We ran r²SCAN on cubic CdTe (F-43m, cubic) (in uniaxial strain normal to (100), lateral lattice held) (remark: past the first instability in r2SCAN) and found that its true stress at 27% tensile strain is 9.66 GPa, its true stress at 30% tensile strain is 10.2 GPa, its true stress at 33% tensile strain is 10.7 GPa, its true stress at 36% tensile strain is 11.1 GPa, its true stress at 39% tensile strain is 11.4 GPa and its true stress at 42% tensile strain is 11.6 GPa.
When a tantalum-for-antimony substitution in monoclinic BiSbTe3 (P2/m, monoclinic) (an ordered alloy) is calculated with DD-RSH-CAM (remark: an unsure finite-size correction; spin-orbit coupling matters here, and is left out; less sure for a partly filled d or f shell; a charge may not be stable; this method missed its lab check), the transition level ε(+/2+) measured from the VBM is 0.28 eV, the transition level ε(+/2+) measured down from the CBM is 0.19 eV, the transition level ε(0/+) measured from the VBM is 0.43 eV and the transition level ε(0/+) measured down from the CBM is 0.04 eV.
We ran ωB97X-D3(BJ) on the product complex for the gas-phase ligand-exchange reaction MoH(O)2I + SiH4 → MoH2(O)2 + SiH3I (singlet) and found that its entropy with respect to the infinitely separated reactants (298 K, 1 bar) is -136.5 J/(mol K) and its total Hirshfeld charge of the reactant 1 fragment is -0.05 e.
We ran PBE0-D3(BJ) on r2SCAN+rVV10 geometries on the reaction Si-N + H2 → Si-H + H-N of one molecule with one Si-N bond in non-crystalline Si4O5N2 (at one 1.74 Å bond picked as typical, with the attacked Si bonded to 2 O and 2 N, and the leaving N to 3 Si at angles of 115° and 126° to the bond) (remark: barely checked against measurements; a learned potential made the glass; probably about 0.2 eV too low, to judge by coupled cluster on molecules; the highest of 3 saddles) and found that its transition-state energy relative to the gas-phase molecule and pristine glass is 2.65 eV and its activation energy E_a from the lowest-energy pre-reaction state at the bond is 2.65 eV.
We ran r2SCAN+rVV10 on a C atom (bonded to 2 H, N and C; C-N 1.46 Å, C-C 1.53 Å; one of 3 alike) of intact adsorbed Hf(NEtMe)4 on (2×2)-O/Ru(0001) (0.25 ML, hcp hollow) (coverage 0.57 per nm²) and found that its d_C-H is 1.10 Å and its perpendicular height above the outermost heavy atom of the adsorbate-free substrate is 4.1 Å.
We ran r2SCAN+rVV10 on an isolated Cu adatom on Al(111) whose top layer contains In at a fraction of 1/4 (remark: this method missed its lab check on metal adatoms; the added element's arrangement is assumed; one such structure, met by chance) and found that its E_ad from the free atom, after surface incorporation or rearrangement is -4.076 eV.
When Ba on Hf's site next to interstitial H in monoclinic HfO2 (P21/c) (net spin 0 μB at charge +1 and 1 μB at charge 0) is calculated with DD-r2SCAN (remark: one charge is never the lowest (negative U); the host also self-traps holes; from an extrapolated curve; such barriers missed their lab check, and real ones can be far lower), the classical activation energy for hole capture at charge 0, from the CC diagram is 0.10 eV and the Marcus activation energy for hole capture by the defect in charge state 0 is 0.19 eV.
When S_O near the a-HfO2/monolayer MoS2 interface (1.4 Å into the amorphous HfO2 from interface 2, at a site bonded to 4 Hf, Fermi level at the VBM of monolayer MoS2, against orthorhombic S8 and O2 molecules) is calculated with r2SCAN+rVV10 (remark: one site in one model; includes a wider rearrangement of the stack; not checked against measurements), the E_f (q = +1) is 3.39 eV and the E_f (q = 0) is 4.06 eV.
When a carbon–lanthanum defect pair (C_O–La_Hf) in ordered Hf0.5Zr0.5O2 (Pc, monoclinic) (an ordered alloy, in its lowest form at each charge) is calculated with HSE06 (remark: not checked against measurements), the CTL (+1/-1) referenced to the valence band edge, cell volume changed hydrostatically by -1.5% is 3.225 eV, the CTL (+1/-1) referenced to the valence band edge, cell volume changed hydrostatically by +1.5% is 3.232 eV, the (+1/-1) charge transition level above the VBM at -2% biaxial strain in the (001) plane is 3.011 eV, the (+1/-1) charge transition level above the VBM at +2% biaxial strain in the (001) plane is 3.454 eV, the (+1/-1) charge transition level above the VBM at -1% strain under uniaxial stress along [100] is 3.142 eV and the (+1/-1) charge transition level above the VBM at +1% strain under uniaxial stress along [100] is 3.308 eV.
We ran LAK on r2SCAN geometries on a Ga atom (bonded to 4 O; 2.64 Å from the defect) at interstitial H (charge -1; as H on metal; nearest metals Ga at 1.8 Å, In at 1.9 Å, Ga at 2.6 Å, In at 2.8 Å and Zn at 3.5 Å) in amorphous InGaZnO4 cooled from the melt at 3 K/ps (remark: such values missed their lab check; a learned potential made the glass; usually not the lowest form at this charge; includes a lasting rearrangement of the glass) and found that its ⁷¹Ga quadrupole coupling constant (C_Q) is -21.1 MHz.
We ran PBEsol on the band of the antisymmetric deformation of CH3 bonded to Si (6 modes per cell) at the reacting site before the step O-H* + HfCl4 → O-HfCl3* + HCl on α-cristobalite SiO2(101) with 2.4 OSiMe3 and 2.4 OH per nm² (1.6 nm² cell) (remark: such values missed their lab check in r2SCAN+rVV10; one of several forms of this termination) and found that its ω_harm (intensity-weighted mean) is 1382 1/cm.
We ran TASK on oxygen interstitial near the heterointerface of an amorphous ZrO2 film on amorphous SiO2 (0.6 Å into the amorphous ZrO2 from interface 1, bonded to 2 O at charge +2, bonded to 2 Si + 1 Zr at charge -2) (remark: one site in one model; a metastable level in HSE06; includes a wider rearrangement of the stack; the defect moves or rebonds away from this site; not converged with the cell's size; an unsure charge correction; its depth differs with its charge; the same calculation in HSE06 missed its lab check) and found that its -1/-2 trap level above the valence band edge of amorphous ZrO2 is 0.20 eV.